We ran LDA on Pb substituting for In in wurtzite InP [P63mc] (1 in 18) (remark: doubtful) and found that its substitution energy is 1.42 eV.